clean platinum (111) surface, reaction W(CO)6 → W(CO)5* + CO* (dissociative adsorption), 1.07 nm² cell | r2SCAN+rVV10 (remark: its electronic state is in doubt) | transition-state Bader charge of the reacting Pt atom 0.01 e | transition-state Bader charge of the reacting W atom 1.57 e | transition-state Bader charge of the reacting C atom 1.03 e